| compound | symmetry | functional | lowest optical phonon at the zone centre (negative if imaginary) [cm⁻¹] |
|---|---|---|---|
| monoclinic Al2 Ga2 Ge1 O8 | Cm | SevenNet-l3i5 (machine-learned potential) | 119.6 |